Calculated properties

Hf$_{3}$S$_{2}$SeTe$_{3}$ (P31m) was studied in r2SCAN+rVV10 (remark: doubtful: the gap is so narrow that the bands may be crossed or inverted), where its computed E$_{gap}$ equals 0.1 eV.